First-principles data

Formula, Case, Method, Remark, "N_broken (back bonds, per cell)"
"Rh(111) slab, initially bare, with Cl surface coverage of 8.0 atoms per square nanometre", A = 0.75 nm² per surface cell, r²SCAN+rVV10, r2SCAN+rVV10's magnetism here may be an artefact, 0
"bromine-modified α-Al2O3(1-102) (1.6 O/nm² of the bare surface replaced, each by 2 Br)", A = 1.22 nm² per surface cell, r²SCAN+rVV10, "a rebuilt layer, which a real surface needn't reach", 3
"a rearranged form of hydroxylated tetragonal SrTiO3(001), SrO-ended, with OH that bridge two Sr and lattice OH, after replacing 5.0 OH per nm² by Cl", 1.21 nm² cell, r²SCAN+rVV10, "a rebuilt layer, which a real surface needn't reach", 5
"initially bare Ta(110), after adsorbing 4.3 Cl per nm²", 0.92 nm² cell, r²SCAN+rVV10, -, 0
clean CoSi2(111) (Si-Co-Si trilayer at the surface) after uptake of 0.9 O/nm², A = 1.10 nm² per surface cell, r²SCAN+rVV10, -, 0
rearranged OH-terminated amorphous InGaZnO4 after adsorption of 6.9 HCl/nm², A = 1.16 nm² per surface cell, r²SCAN+rVV10, "a rebuilt layer, which a real surface needn't reach; one patch of a glass that a learned potential made", 11
"GaN(10-10), initially unterminated, after 2.0 N/nm² were exchanged for 3 F each", A = 0.99 nm² per surface cell, r²SCAN+rVV10, -, 0
"α-quartz SiO2(10-10) with 7.6 vicinal silanols per nm², after replacing 5.3 OH per nm² by Cl", A = 1.31 nm² per surface cell, r²SCAN+rVV10, -, 0
"Ru(10-10) slab, initially bare, with I surface coverage of 2.2 atoms per square nanometre", A = 0.92 nm² per surface cell, r²SCAN+rVV10, r2SCAN+rVV10's magnetism here may be an artefact, 0
"Cu(100) slab, initially bare, with F surface coverage of 23.7 atoms per square nanometre", A = 1.01 nm² per surface cell, r²SCAN+rVV10, "a rebuilt layer, which a real surface needn't reach", 44
"Cl-adsorbed diamond(100) (θ = 15.8 Cl/nm², clean starting surface: 2×1, symmetric dimers)", A = 1.01 nm² per surface cell, r²SCAN+rVV10, "a rebuilt layer, which a real surface needn't reach; r2SCAN+rVV10's magnetism here may be an artefact", 32
Ge(110)–H (one H per surface Ge) after uptake of 17.7 O per nm², A = 1.36 nm² per surface cell, r²SCAN+rVV10, "a rebuilt layer, which a real surface needn't reach", 12
"Nb(110) slab, initially bare, with N surface coverage of 13.0 atoms per square nanometre", A = 0.92 nm² per surface cell, r²SCAN+rVV10, "a rebuilt layer, which a real surface needn't reach", 4
"hydroxylated monoclinic ZrO2 (001) slab, 7.5 bridging OH per nm², 3.7 OH per nm² replaced by Br", A = 1.07 nm² per surface cell, r²SCAN+rVV10, -, 0
"S-adsorbed NiSi(010) (3.5 atoms/nm² on the bare surface, Pnma setting with b shortest)", A = 1.13 nm² per surface cell, r²SCAN+rVV10, "a rebuilt layer, which a real surface needn't reach; the starting surface has a lower form", 4
"Cl-covered GaAs(110) at a coverage of 3.0 Cl atoms/nm², starting from the clean surface", A = 1.35 nm² per surface cell, r²SCAN+rVV10, "a rebuilt layer, which a real surface needn't reach", 4
pristine rutile SnO2(110) after substitution of 2 F for each of 1.6 O/nm², A = 1.29 nm² per surface cell, r²SCAN+rVV10, sensitive to the slab's thickness, 0